Calculated properties

1. Ti5Si3 in P63/mcm, He migration by the interstitial mechanism, in the fastest direction, along [001], under 1 bar of He, as if the solution stayed dilute and no compound formed: PBEsol + harmonic transition-state theory on rescaled r2SCAN geometries and vibrations (remark: not checked against measurements) log₁₀ of the permeability Φ (atoms m⁻¹ s⁻¹) at 100 °C -17.0, log₁₀ of the permeability Φ (atoms m⁻¹ s⁻¹) at 400 °C -1.8, log₁₀ of the permeability Φ (atoms m⁻¹ s⁻¹) at 800 °C 5.4
2. TiAlN2 in I41/amd, P migration by the interstitial mechanism, at rest P takes a site of N and pushes that atom out, in the fastest direction, within the (001) plane, under 1 bar each of PH3 and H2, as if the solution stayed dilute and no compound formed: PBEsol + harmonic transition-state theory on rescaled r2SCAN geometries and vibrations (remark: not checked against measurements; the small cell strains the interstitial, raising its energy; the small cell strains the saddle, raising its energy; one saddle of the network is mostly a move of host atoms, with an assumed prefactor) log₁₀ of the permeability Φ (atoms m⁻¹ s⁻¹) at 100 °C -100.5, log₁₀ of the permeability Φ (atoms m⁻¹ s⁻¹) at 400 °C -45.6, log₁₀ of the permeability Φ (atoms m⁻¹ s⁻¹) at 800 °C -20.1
3. Ti2N in P42/mnm, B migration by the interstitial mechanism, in the fastest direction, along [001], under 1 bar each of B2H6 and H2, as if the solution stayed dilute and no compound formed: r2SCAN+rVV10 + harmonic transition-state theory on rescaled r2SCAN geometries and vibrations (remark: not checked against measurements; one saddle of the network is mostly a move of host atoms, with an assumed prefactor; beyond the dilute limit, so only a formal value) log₁₀ of the permeability Φ (atoms m⁻¹ s⁻¹) at 100 °C 15.0, log₁₀ of the permeability Φ (atoms m⁻¹ s⁻¹) at 400 °C 20.5, log₁₀ of the permeability Φ (atoms m⁻¹ s⁻¹) at 800 °C 23.2
4. TaN in P-6m2, interstitial I (I_i) diffusion, I replacing N at rest, the N atom expelled, fastest in-plane direction of (001), 1 bar HI + 1 bar H2, ideal dilute solution, no compound phase: r2SCAN+rVV10 + harmonic transition-state theory on rescaled r2SCAN geometries and vibrations (remark: not checked against measurements; the small cell strains the interstitial, raising its energy; the small cell strains the saddle, raising its energy; one saddle of the network is mostly a move of host atoms, with an assumed prefactor; a lower path may have been missed) log₁₀ of the permeability Φ (atoms m⁻¹ s⁻¹) at 100 °C -280.6, log₁₀ of the permeability Φ (atoms m⁻¹ s⁻¹) at 400 °C -148.2, log₁₀ of the permeability Φ (atoms m⁻¹ s⁻¹) at 800 °C -86.7
5. AlCo in Pm-3m, interstitial He (He_i) diffusion, exposed to helium at 1 bar, assuming the solute remains dilute and no compound precipitates: r2SCAN + harmonic transition-state theory (remark: not checked against measurements; run without spin, though r2SCAN would give the crystal moments; the barrier differs much at the rougher settings that chose the path) log₁₀ of the permeability Φ (atoms m⁻¹ s⁻¹) at 100 °C -67.4, log₁₀ of the permeability Φ (atoms m⁻¹ s⁻¹) at 400 °C -29.8, log₁₀ of the permeability Φ (atoms m⁻¹ s⁻¹) at 800 °C -12.4
6. ScAl3 in Pm-3m, interstitial Br (Br_i) diffusion, lowest-energy state has Br occupying an Al site with that Al displaced, partial pressures of HBr and H2 both 1 bar, assuming dilute solution and no compound: r2SCAN + harmonic transition-state theory (remark: not checked against measurements; the small cell strains the saddle, raising its energy) log₁₀ of the permeability Φ (atoms m⁻¹ s⁻¹) at 100 °C -68.3, log₁₀ of the permeability Φ (atoms m⁻¹ s⁻¹) at 400 °C -30.2, log₁₀ of the permeability Φ (atoms m⁻¹ s⁻¹) at 800 °C -12.5
7. Ti in P6_3/mmc, interstitial Cl (Cl_i) diffusion, along the fastest axis, which lies in the (001) plane, Cl2 pressure of 1 bar, dilute-solution approximation, ignoring compound phases: PBEsol + harmonic transition-state theory on rescaled r2SCAN geometries and vibrations (remark: not checked against measurements; beyond the dilute limit, so only a formal value) log₁₀ of the permeability Φ (atoms m⁻¹ s⁻¹) at 100 °C 12.2, log₁₀ of the permeability Φ (atoms m⁻¹ s⁻¹) at 400 °C 14.5, log₁₀ of the permeability Φ (atoms m⁻¹ s⁻¹) at 800 °C 15.7
8. CoSi2 in Fm-3m, interstitial P (P_i) diffusion, lowest-energy state has P occupying a Co site with that Co displaced, partial pressures of PH3 and H2 both 1 bar, assuming dilute solution and no compound: RPBE + harmonic transition-state theory on rescaled r2SCAN geometries and vibrations (remark: not checked against measurements; reaching this path from the most stable site may cost more) log₁₀ of the permeability Φ (atoms m⁻¹ s⁻¹) at 100 °C -25.8, log₁₀ of the permeability Φ (atoms m⁻¹ s⁻¹) at 400 °C -3.9, log₁₀ of the permeability Φ (atoms m⁻¹ s⁻¹) at 800 °C 6.4
9. Mo2C in Pbcn, N migration by the interstitial mechanism, at rest N takes a site of C and pushes that atom out, in the fastest direction, along [001], under 1 bar each of NH3 and H2, as if the solution stayed dilute and no compound formed: r2SCAN + harmonic transition-state theory (remark: not checked against measurements; the lowest interstitial has a host atom off its site, which may take a high barrier to reach; in the undisturbed crystal it would dissolve less, bind to vacancies more strongly and perhaps move faster; one saddle of the network is mostly a move of host atoms, with an assumed prefactor; reaching this path from the most stable site may cost more) log₁₀ of the permeability Φ (atoms m⁻¹ s⁻¹) at 100 °C -14.4, log₁₀ of the permeability Φ (atoms m⁻¹ s⁻¹) at 400 °C 2.6, log₁₀ of the permeability Φ (atoms m⁻¹ s⁻¹) at 800 °C 10.6
10. AlOs in Pm-3m, interstitial I (I_i) diffusion, ground state I on an Al site with the Al atom pushed out, 1 bar I2, dilute limit, no compound formation: RPBE + harmonic transition-state theory on rescaled r2SCAN geometries and vibrations (remark: not checked against measurements; the lowest interstitial has a host atom off its site, which may take a high barrier to reach; the small cell strains the interstitial, raising its energy; the small cell strains the saddle, raising its energy; one saddle of the network is mostly a move of host atoms, with an assumed prefactor; reaching this path from the most stable site may cost more) log₁₀ of the permeability Φ (atoms m⁻¹ s⁻¹) at 100 °C -133.4, log₁₀ of the permeability Φ (atoms m⁻¹ s⁻¹) at 400 °C -66.4, log₁₀ of the permeability Φ (atoms m⁻¹ s⁻¹) at 800 °C -35.3
11. HfB2 in P6/mmm, interstitial Cl (Cl_i) diffusion, along the [001] axis of most rapid transport, exposed to HCl and H2 at 1 bar each, treated as a dilute solid solution with no compound precipitation: RPBE + harmonic transition-state theory on rescaled r2SCAN geometries and vibrations (remark: not checked against measurements) log₁₀ of the permeability Φ (atoms m⁻¹ s⁻¹) at 100 °C -173.5, log₁₀ of the permeability Φ (atoms m⁻¹ s⁻¹) at 400 °C -88.5, log₁₀ of the permeability Φ (atoms m⁻¹ s⁻¹) at 800 °C -49.0
12. W2C in P-31m, interstitial N (N_i) diffusion, stable site: N in place of C, C pushed out, fastest path inside the (001) plane, 1 bar partial pressure of N2, dilute, no compound forming: PBEsol + harmonic transition-state theory on rescaled r2SCAN geometries and vibrations (remark: not checked against measurements; the lowest interstitial has a host atom off its site, which may take a high barrier to reach; in the undisturbed crystal it would dissolve less, bind to vacancies more strongly and perhaps move faster; one saddle of the network is mostly a move of host atoms, with an assumed prefactor; reaching this path from the most stable site may cost more) log₁₀ of the permeability Φ (atoms m⁻¹ s⁻¹) at 100 °C -8.0, log₁₀ of the permeability Φ (atoms m⁻¹ s⁻¹) at 400 °C 3.3, log₁₀ of the permeability Φ (atoms m⁻¹ s⁻¹) at 800 °C 8.6
13. TaC in Fm-3m, interstitial P (P_i) diffusion, ground state P on a C site with the C atom pushed out, 1 bar P2, dilute limit, no compound formation: r2SCAN+rVV10 + harmonic transition-state theory on rescaled r2SCAN geometries and vibrations (remark: not checked against measurements; the small cell strains the interstitial, raising its energy; the small cell strains the saddle, raising its energy; reaching this path from the most stable site may cost more) log₁₀ of the permeability Φ (atoms m⁻¹ s⁻¹) at 100 °C -102.4, log₁₀ of the permeability Φ (atoms m⁻¹ s⁻¹) at 400 °C -49.0, log₁₀ of the permeability Φ (atoms m⁻¹ s⁻¹) at 800 °C -24.2
14. CoSi in P2_13, interstitial H (H_i) diffusion, without tunneling correction, p(H2) = 1 bar, dilute limit assumed, compound formation ignored: r2SCAN + harmonic transition-state theory (remark: not checked against measurements; one hop wasn't confirmed by a DFT saddle, so a barrier may be higher) log₁₀ of the permeability Φ (atoms m⁻¹ s⁻¹) at 100 °C -6.2, log₁₀ of the permeability Φ (atoms m⁻¹ s⁻¹) at 400 °C 5.2, log₁₀ of the permeability Φ (atoms m⁻¹ s⁻¹) at 800 °C 10.5
15. WC in P-6m2, interstitial P (P_i) diffusion, P replacing C at rest, the C atom expelled, fastest in-plane direction of (001), 1 bar PH3 + 1 bar H2, ideal dilute solution, no compound phase: r2SCAN+rVV10 + harmonic transition-state theory on rescaled r2SCAN geometries and vibrations (remark: not checked against measurements; the small cell strains the interstitial, raising its energy; the small cell strains the saddle, raising its energy; the barrier within one plane is at rougher settings; one saddle of the network is mostly a move of host atoms, with an assumed prefactor; one hop wasn't confirmed by a DFT saddle, so a barrier may be higher) log₁₀ of the permeability Φ (atoms m⁻¹ s⁻¹) at 100 °C -86.3, log₁₀ of the permeability Φ (atoms m⁻¹ s⁻¹) at 400 °C -37.8, log₁₀ of the permeability Φ (atoms m⁻¹ s⁻¹) at 800 °C -15.1
16. RuO2 in P42/mnm, S migration by the interstitial mechanism, in the fastest direction, nearly isotropic, under 1 bar of S2, as if the solution stayed dilute and no compound formed: r2SCAN+rVV10 + harmonic transition-state theory on rescaled r2SCAN geometries and vibrations (remark: not checked against measurements; run without spin, though r2SCAN would give the crystal moments; a lower path may have been missed) log₁₀ of the permeability Φ (atoms m⁻¹ s⁻¹) at 100 °C -42.5, log₁₀ of the permeability Φ (atoms m⁻¹ s⁻¹) at 400 °C -16.0, log₁₀ of the permeability Φ (atoms m⁻¹ s⁻¹) at 800 °C -3.6
17. Ta5N6 in P6_3/mcm, interstitial F (F_i) diffusion, fastest diffusion direction [001], 1 bar F2, dilute limit assumed, compound formation neglected: r2SCAN + harmonic transition-state theory (remark: not checked against measurements; the real crystal is probably full of vacancies, unlike this ideal one; one saddle of the network is mostly a move of host atoms, with an assumed prefactor) log₁₀ of the permeability Φ (atoms m⁻¹ s⁻¹) at 400 °C 1.2, log₁₀ of the permeability Φ (atoms m⁻¹ s⁻¹) at 800 °C 7.3
18. Ni2Si in Pnma, interstitial Br (Br_i) diffusion, in its stable configuration Br displaces Si and occupies its site, along [001], where diffusion is fastest, Br2 pressure of 1 bar, dilute limit assumed, compound formation neglected: r2SCAN+rVV10 + harmonic transition-state theory on rescaled r2SCAN geometries and vibrations (remark: not checked against measurements; the whole cell distorts with the interstitial, so it may depend much on the cell's size; the small cell strains the interstitial, raising its energy; the small cell strains the saddle, raising its energy; the whole cell distorts at a saddle, so it may depend much on the cell's size; one saddle of the network is mostly a move of host atoms, with an assumed prefactor; an unconverged hop may be higher; a lower path may have been missed) log₁₀ of the permeability Φ (atoms m⁻¹ s⁻¹) at 100 °C -96.8, log₁₀ of the permeability Φ (atoms m⁻¹ s⁻¹) at 400 °C -45.9, log₁₀ of the permeability Φ (atoms m⁻¹ s⁻¹) at 800 °C -22.3
19. MoP in P-6m2, interstitial F (F_i) diffusion, along the [001] axis of most rapid transport, exposed to HF and H2 at 1 bar each, treated as a dilute solid solution with no compound precipitation: r2SCAN+rVV10 + harmonic transition-state theory on rescaled r2SCAN geometries and vibrations (remark: not checked against measurements) log₁₀ of the permeability Φ (atoms m⁻¹ s⁻¹) at 100 °C -62.2, log₁₀ of the permeability Φ (atoms m⁻¹ s⁻¹) at 400 °C -26.4, log₁₀ of the permeability Φ (atoms m⁻¹ s⁻¹) at 800 °C -9.7
20. Pt in Fm-3m, I migration by the interstitial mechanism, on the way I takes a site of Pt and pushes that atom out, under 1 bar of I2, as if the solution stayed dilute and no compound formed: r2SCAN + harmonic transition-state theory (remark: not checked against measurements; run without spin, though r2SCAN would give the crystal moments; the small cell strains the interstitial, raising its energy; the small cell strains the saddle, raising its energy; one saddle of the network is mostly a move of host atoms, with an assumed prefactor) log₁₀ of the permeability Φ (atoms m⁻¹ s⁻¹) at 100 °C -89.4, log₁₀ of the permeability Φ (atoms m⁻¹ s⁻¹) at 400 °C -41.4, log₁₀ of the permeability Φ (atoms m⁻¹ s⁻¹) at 800 °C -19.1
21. Ta4N5 in I4/m, interstitial B (B_i) diffusion, along the [001] axis of most rapid transport, exposed to B2H6 and H2 at 1 bar each, treated as a dilute solid solution with no compound precipitation: RPBE + harmonic transition-state theory on rescaled r2SCAN geometries and vibrations (remark: not checked against measurements; one hop wasn't confirmed by a DFT saddle, so a barrier may be higher; a lower path may have been missed) log₁₀ of the permeability Φ (atoms m⁻¹ s⁻¹) at 100 °C -40.2, log₁₀ of the permeability Φ (atoms m⁻¹ s⁻¹) at 400 °C -9.9, log₁₀ of the permeability Φ (atoms m⁻¹ s⁻¹) at 800 °C 4.2
22. Ta4N3 in I4/mmm, interstitial F (F_i) diffusion, F replacing and ejecting N, fastest direction, almost isotropic, under 1 bar of F2, assuming dilute solution and no compound: r2SCAN + harmonic transition-state theory (remark: not checked against measurements) log₁₀ of the permeability Φ (atoms m⁻¹ s⁻¹) at 100 °C -16.6, log₁₀ of the permeability Φ (atoms m⁻¹ s⁻¹) at 400 °C -1.1, log₁₀ of the permeability Φ (atoms m⁻¹ s⁻¹) at 800 °C 6.1
23. IrSi in Pnma, interstitial I (I_i) diffusion, parallel to [001], the direction of highest diffusivity, in 1 bar HI + 1 bar H2, treated as a dilute solid solution with no compound phases, at equilibrium I replaces one Si and pushes it off its site: PBEsol + harmonic transition-state theory on rescaled r2SCAN geometries and vibrations (remark: not checked against measurements; the lowest interstitial has a host atom off its site, which may take a high barrier to reach; the small cell strains the interstitial, raising its energy; the small cell strains the saddle, raising its energy; one saddle of the network is mostly a move of host atoms, with an assumed prefactor; a lower path may have been missed; reaching this path from the most stable site may cost more) log₁₀ of the permeability Φ (atoms m⁻¹ s⁻¹) at 100 °C -96.3, log₁₀ of the permeability Φ (atoms m⁻¹ s⁻¹) at 400 °C -46.0, log₁₀ of the permeability Φ (atoms m⁻¹ s⁻¹) at 800 °C -22.6
24. IrO2 in P42/mnm, N migration by the interstitial mechanism, at rest N takes a site of O and pushes that atom out, under 1 bar each of NH3 and H2, as if the solution stayed dilute and no compound formed: PBEsol + harmonic transition-state theory on rescaled r2SCAN geometries and vibrations (remark: not checked against measurements) log₁₀ of the permeability Φ (atoms m⁻¹ s⁻¹) at 100 °C -69.4, log₁₀ of the permeability Φ (atoms m⁻¹ s⁻¹) at 400 °C -27.7, log₁₀ of the permeability Φ (atoms m⁻¹ s⁻¹) at 800 °C -8.2
25. Co in P6_3/mmc, interstitial S (S_i) diffusion, FM, fastest axis, in the (001) plane, p_H2S = p_H2 = 1 bar, dilute approx., compound phases excluded: RPBE + harmonic transition-state theory (remark: not checked against measurements) log₁₀ of the permeability Φ (atoms m⁻¹ s⁻¹) at 100 °C -23.5, log₁₀ of the permeability Φ (atoms m⁻¹ s⁻¹) at 400 °C -3.9, log₁₀ of the permeability Φ (atoms m⁻¹ s⁻¹) at 800 °C 5.4
26. NbN in P-6m2, interstitial Cl (Cl_i) diffusion, in its stable configuration Cl displaces N and occupies its site, along [001], where diffusion is fastest, Cl2 pressure of 1 bar, dilute limit assumed, compound formation neglected: RPBE + harmonic transition-state theory on rescaled r2SCAN geometries and vibrations (remark: not checked against measurements; the small cell strains the interstitial, raising its energy; the small cell strains the saddle, raising its energy; a lower path may have been missed; reaching this path from the most stable site may cost more) log₁₀ of the permeability Φ (atoms m⁻¹ s⁻¹) at 100 °C -136.3, log₁₀ of the permeability Φ (atoms m⁻¹ s⁻¹) at 400 °C -67.7, log₁₀ of the permeability Φ (atoms m⁻¹ s⁻¹) at 800 °C -35.8
27. WN in Pm-3m, interstitial Cl (Cl_i) diffusion, ground state Cl on a N site with the N atom pushed out, 1 bar Cl2, dilute limit, no compound formation: r2SCAN+rVV10 + harmonic transition-state theory on rescaled r2SCAN geometries and vibrations (remark: not checked against measurements; the lowest interstitial has a host atom off its site, which may take a high barrier to reach; in the undisturbed crystal it would dissolve less, bind to vacancies much more strongly and perhaps move faster; one saddle of the network is mostly a move of host atoms, with an assumed prefactor; a lower path may have been missed) log₁₀ of the permeability Φ (atoms m⁻¹ s⁻¹) at 100 °C -97.4, log₁₀ of the permeability Φ (atoms m⁻¹ s⁻¹) at 400 °C -46.5, log₁₀ of the permeability Φ (atoms m⁻¹ s⁻¹) at 800 °C -22.8
28. AlTi2N in P6_3/mmc, interstitial O (O_i) diffusion, along the fastest axis, which lies in the (001) plane, O2 pressure of 1 bar, dilute-solution approximation, ignoring compound phases: PBEsol + harmonic transition-state theory on rescaled r2SCAN geometries and vibrations (remark: not checked against measurements; one saddle of the network is mostly a move of host atoms, with an assumed prefactor; beyond the dilute limit, so only a formal value) log₁₀ of the permeability Φ (atoms m⁻¹ s⁻¹) at 100 °C 44.5, log₁₀ of the permeability Φ (atoms m⁻¹ s⁻¹) at 400 °C 32.6, log₁₀ of the permeability Φ (atoms m⁻¹ s⁻¹) at 800 °C 27.2
29. Os in P63/mmc, N migration by the interstitial mechanism, in the fastest direction, along [001], under 1 bar each of NH3 and H2, as if the solution stayed dilute and no compound formed: r2SCAN+rVV10 + harmonic transition-state theory on rescaled r2SCAN geometries and vibrations (remark: the same calculation in r2SCAN missed its lab check on diffusivities; reaching this path from the most stable site may cost more) log₁₀ of the permeability Φ (atoms m⁻¹ s⁻¹) at 100 °C -45.0, log₁₀ of the permeability Φ (atoms m⁻¹ s⁻¹) at 400 °C -14.5, log₁₀ of the permeability Φ (atoms m⁻¹ s⁻¹) at 800 °C -0.1